Q: What does optB88-vdW//rev-vdW-DF2 give for Ru(acac)2(CO)2 adsorbed on Ru(10-15) precovered with 5.9 Si per nm² (1.69 nm² cell, acac: acetylacetonate) (remark: the same calculation in rev-vdW-DF2 missed its lab check on clean surfaces; an adsorbed state may be short-lived; the clean surface was searched harder than the layer)?
A: The change in adsorption energy from the clean surface (positive if weaker) is 1.57 eV.